DFT results

- monoclinic ZrO2, C on the O site, charge +3, spin 1/2, on the O site with 3 Zr at a mean 2.09 Å, about C1 symmetry, nucleus: Zr with 7 O at 2.09 to 2.23 Å, 2.92 Å from the atom with the most spin: PBEsol on HSE06 geometries (remark: the isotropic part is numerically unsure by about 3 MHz; the isotropic part lacks core polarization) isotropic ⁹¹Zr hyperfine coupling a -8.11 MHz